PBEsol predicts that a neutral Zn-on-P antisite in K4ZnP2 in R-3m (28-atom cell) has a net spin moment of the cell of 1 μB and a largest spin moment on one atom of 0.067 μB. PBEsol gives Ti incorporated on the Sc sublattice (Ti(Sc)) in hexagonal Sc2O2S in P63/mmc, hexagonal (doped with 8.33% titanium) (remark: doubtful: the moment doesn't fit the electron count, so bands are partly filled on this k-mesh) a net spin moment of the cell of 0.877 μB and a largest spin moment on one atom of 0.641 μB. LDA predicts that Cl substituting for S in a sheet of MoS2 (12.5% Cl) (remark: doubtful) has a net spin moment of the cell of 0.440 μB and a largest spin moment on one atom of 0.098 μB. PBEsol gives N incorporated on the O sublattice (N(O)) (4-fold site) in orthorhombic SnSiO4 in Cmmm, orthorhombic (1 in every 16 substituted) a net spin moment of the cell of 0.999 μB. PBE+D3(BJ) gives Hg incorporated on the Ga sublattice (Hg(Ga)) in rhombohedral InGaZnO4 in R3m, rhombohedral (1 in every 4 substituted) (remark: doubtful) a net spin moment of the cell of 0.906 μB. PBE predicts that Sb incorporated on the W sublattice (Sb(W)) in tetragonal WSiO4 in I-4m2, tetragonal (1 in every 4 substituted) has a net spin moment of the cell of 1 μB. r2SCAN predicts that Ni incorporated on the B sublattice (Ni(B)) in tetragonal LiBSiO4 in I-4, tetragonal (1 in every 5 substituted) has a net spin moment of the cell of 3 μB and a largest spin moment on one atom of 1.899 μB. PBEsol predicts that Cd incorporated on the In sublattice (Cd(In)) in hexagonal InN (doped with 5.56% cadmium) (remark: doubtful) has a net spin moment of the cell of 0.387 μB and a largest spin moment on one atom of 0.034 μB. PBE gives Al incorporated on the Ge sublattice (Al(Ge)) in monoclinic GeSi5 in P2/m, monoclinic (1 in every 4 substituted) (remark: doubtful) a net spin moment of the cell of 0.169 μB and a largest spin moment on one atom of 0.013 μB. PBE predicts that Pb incorporated on the Ti sublattice (Pb(Ti)) in rhombohedral TiFeO3 in R3c, rhombohedral (1 in every 8 substituted) (remark: doubtful) has a net spin moment of the cell of 0.106 μB and a largest spin moment on one atom of 3.624 μB. r2SCAN predicts that Te incorporated on the I sublattice (Te(I)) (4-fold site) in orthorhombic CsI3 in Pnma, orthorhombic (1 in every 24 substituted) has a net spin moment of the cell of 1 μB and a largest spin moment on one atom of 0.251 μB. r2SCAN predicts that a neutral H interstitial in ScF3 in Pm-3m (32-atom cell) has a net spin moment of the cell of 1 μB and a largest spin moment on one atom of 0.382 μB. r2SCAN predicts that Cl incorporated on the Se sublattice (Cl(Se)) (next to 3 Cd and 1 Mn) in monoclinic CdMnSe2 in Cm, monoclinic (1 in every 16 substituted) (remark: doubtful) has a net spin moment of the cell of 0.171 μB and a largest spin moment on one atom of 4.310 μB. HSEsol gives the neutral Se vacancy (V(Se)) (site 4 of 4) in triclinic MnSb2Se4 in P-1, triclinic (28-atom host supercell) (remark: not the ground state) a net spin moment of the cell of 20 μB and a largest spin moment on one atom of 4.455 μB. TPSS gives Sb incorporated on the S sublattice (Sb(S)) (site 1 of 3) in rhombohedral ZnS in R3m, rhombohedral (1 in every 12 substituted) (remark: doubtful: the moment doesn't fit the electron count, so bands are partly filled on this k-mesh) a net spin moment of the cell of 0.556 μB and a largest spin moment on one atom of 0.140 μB. LDA predicts that a neutral O self-interstitial (O(i)) in tetragonal K2TaNbO6 in P4/mmm, tetragonal (30-atom host supercell) has a net spin moment of the cell of 2 μB and a largest spin moment on one atom of 1.226 μB. r2SCAN predicts that a neutral Al interstitial in GaAlN2 in Cm (36-atom cell) has a net spin moment of the cell of 1 μB and a largest spin moment on one atom of 0.060 μB. r2SCAN gives a neutral Si vacancy (site 2 of 2) in SnGeSi2O8 in Cmm2 (24-atom cell) a net spin moment of the cell of 4 μB and a largest spin moment on one atom of 0.544 μB. PBE predicts that a neutral Si vacancy in HfSiO4 in Cmmm (24-atom cell) has a net spin moment of the cell of 3.978 μB and a largest spin moment on one atom of 0.337 μB. PBE gives Fe incorporated on the Zn sublattice (Fe(Zn)) (site 2 of 3) in trigonal MgCd2Zn3O6 in P3m1, trigonal (1 in every 9 substituted) (remark: doubtful: the moment doesn't fit the electron count, so bands are partly filled on this k-mesh) a net spin moment of the cell of 4.677 μB and a largest spin moment on one atom of 3.785 μB. PBE predicts that Zn incorporated on the Cu sublattice (Zn(Cu)) in delafossite LaCuO2 (doped with 12.5% zinc) has a net spin moment of the cell of 1 μB and a largest spin moment on one atom of 0.093 μB. PBE gives N incorporated on the O sublattice (N(O)) (site 3 of 3) in orthorhombic Ta2O5 in Cmmm, orthorhombic (5% N doping, +0.8% biaxial strain in the (001) plane) a net spin moment of the cell of 1 μB and a largest spin moment on one atom of 0.467 μB. PBE+D3(BJ) predicts that Sb incorporated on the W sublattice (Sb(W)) (site 2 of 2) in monoclinic W2Mo2S7Se in Cm, monoclinic (1 in every 4 substituted) (remark: doubtful) has a net spin moment of the cell of 0.118 μB and a largest spin moment on one atom of 0.018 μB. PBEsol predicts that a neutral Al vacancy in ScAl3N4 in Pm-3m (32-atom cell) (remark: doubtful) has a net spin moment of the cell of 0.166 μB and a largest spin moment on one atom of 0.025 μB.